According to SevenNet-0 (machine-learned potential), In2GaAlS6 (Cm) has a bulk modulus of 54 GPa.